Computed values

* Al$_4$Co$_3$Ni [P4/mmm]: r²SCAN density 6.275 g/cm³, mean distance to the nearest neighbour 2.450 Å, lattice constant a 2.818 Å, lattice constant c 11.44 Å, mean distance from the Ni site to its 8 nearest neighbours 2.468 Å